Fm-3m VN(100) on P42/mnm TiO2(110)
functional: r2SCAN+rVV10 with HSE06 band edges
remark: this method failed a lab check: a barrier's change between two metals on one substrate
electron barrier: 0.44 eV
hole barrier: 2.94 eV

Rh(111) on GaPO4(01−12) (berlinite structure)
functional: r2SCAN+rVV10 with HSE06 band edges
electron barrier: 2.49 eV

TiSi2 (001) (Fddd) deposited on CaGa2As2 (10-14)
functional: r2SCAN+rVV10 with HSE06 band edges
remark: this method failed a lab check: a barrier's change between two metals on one substrate
electron barrier: 0.78 eV
hole barrier: -0.38 eV

a-HfSrO3 on a GaN substrate
functional: r2SCAN with hybrid band edges
remark: a learned potential made the glass; this method failed a lab check: barrier for electrons
electron barrier: 1.706 eV